DFT-PBEsol gives the Lu-La-Ru-Sn compound LuLaRu$_{6}$Sn$_{4}$ (P6/mmm, hexagonal) (pressure: 3 GPa) a net moment of 0.10 μB per atom.